| compound | symmetry | method | calculated bandgap [eV] |
|---|---|---|---|
| Gd3MnI3 | P2_1/m, monoclinic | HSE06 | 0.0 |